Calculated properties

crystal	space group	method	remark	formation energy [eV/atom]
monoclinic ordered Ge0.5Si0.5O2	P21/c	r2SCAN meta-GGA	doubtful: it includes the strain energy of another functional's geometry	-2.4